DFT results

crystal  symmetry  system  theory  remark  result
zinc-blende aluminum monophosphide  -  Ta replacing Al (TaAl), charge state +2  r²SCAN  -  isotropic on-site force constant of Ta 19.4 eV/Å²
cubic ordered In₀.₂₅Al₀.₇₅P  No. 215  K interstitial defect (Kᵢ), ordered phase of the alloy  r²SCAN  -  distance between K and its nearest neighbor Al in the +1 charge state 2.68 Å
amorphous indium gallium zinc oxide with an atomic ratio of In:Ga:Zn = 2:2:1  -  O atom (bonded to 2 In and 1 Ga; 3.91 Å from the defect) at interstitial H (charge +1; as a hydroxyl; nearest metals In at 2.7 Å, Zn at 2.9 Å, In at 3.0 Å, Zn at 3.0 Å and In at 3.0 Å)  LAK on r2SCAN geometries  such values missed their lab check; a learned potential made the glass; includes a lasting rearrangement of the glass  ¹⁷O NMR quadrupolar coupling parameter C_Q 5.12 MHz
reaction HfH(cyclo[CCHCHCHCH])* → HfH* + cyclo[CCHCHCHCH]* on Hf/N-terminated HfN(100)  -  -  rev-vdW-DF2  this method puts whole depositions too far uphill  energy change of the surface reaction, each species adsorbed on its own 1.81 eV